adsorbate-free cubic-phase TaN(100) with structural distortion, surface Ta atom (bonded to 5 N, and to Se of the adsorbate; 0.6 Å below the adsorbate-free surface's top heavy atom) beside reacted H2Se (split into HSe (on Ta) and H (on N)), coverage 0.65 per nm² / r²SCAN ΔSCF on r²SCAN+rVV10 geometries (remark: its lab check passed, but had no case like this; the thin slab distorts; the surface is metastable, as it has a lower form; the slab is probably too thin, so it may be 0.4 eV off; its calibration, in a metal, may not carry over; other products may be lower) / EB(Ta 4f7/2) (EF = 0, calibrated to one experimental line) 23.80 eV
bare Ta(110), surface Ta atom (bonded to 10 Ta, and to W and 2 Cl of the adsorbate; level with the adsorbate-free surface's top heavy atom) beside the adsorbed product of the step WCl4* → WCl3* + Cl* (earlier: WCl5 dissociates at its bond to Cl), coverage 0.81 per nm² / r²SCAN ΔSCF on r²SCAN+rVV10 geometries (remark: its lab check passed, but had no case like this; the product may have lower forms) / EB(Ta 4f7/2) (EF = 0, calibrated to one experimental line) 22.12 eV / ΔEB(Ta 4f7/2) relative to the substrate line 0.56 eV / Ta 4f7/2 XPS shift due to initial-state effects, measured from the substrate's own peak 0.51 eV / final-state relaxation term in BE(Ta 4f7/2) − BE(substrate Ta 4f7/2) 0.05 eV